DFT results

Formula & Symmetry & System & Functional & Density of states N(E) averaged over approximately E_F ± 0.2 eV [states/eV per atom] \\
\hline
orthorhombic Ba2SrAg & Pnma, #62 & (100) facet, 4.2 Å thick film & vdW-DF-cx & 1.031 \\